compound, symmetry, case, theory, shear modulus [GPa], Young's modulus [GPa]
BeCo2O4, "Pnma, #62", -, r2SCAN meta-GGA, 153, 382
CoAcO3, "Pm-3m, #221", ISPIN = 1, r2SCAN meta-GGA, 136, 335
HfNF, "R-3m, #166", -, r2SCAN meta-GGA, 69, 186
SrPd, "Pm-3m, #221", -, r²SCAN+rVV10, 21.4, 56.3
full-Heusler Fe2TiSi, -, -, r2SCAN meta-GGA, 171, 419
PdPtCu, "I4mm, #107", -, r2SCAN meta-GGA, 60, 165
double perovskite Ba2YSbO6, -, -, r2SCAN meta-GGA, 86, 216
PaIr3Be, "Pm-3m, #221", -, r2SCAN meta-GGA, 47, 132
SrMgS2, "R-3m, #166", -, r2SCAN meta-GGA, 37, 92
ZnSc2Al2O7, R3m, -, r2SCAN meta-GGA, 85, 223
Zr12P13Se11, "Pmm2, #25", -, r²SCAN+rVV10, 51, 130
MnP-type WP, Pnma, -, r2SCAN meta-GGA, 129, 326
K2AsF5, "Cmcm, #63", -, r2SCAN meta-GGA, 15, 39
cubic double perovskite Ba2ScTaO6, -, -, r2SCAN meta-GGA, 103, 255
CuBS2, "I-42d, #122", -, r2SCAN meta-GGA, 69, 175
La2Cu3As3, "P6322, #182", -, r2SCAN meta-GGA, 40, 102